| Formula | Symmetry | Method | Mean distance from Si to its 4 nearest neighbours [Å] | Mean distance from Ge to its 4 nearest neighbours [Å] |
|---|---|---|---|---|
| SiGe3 | Cc, No. 9 | DFT-PBE | 2.447 | 2.496 |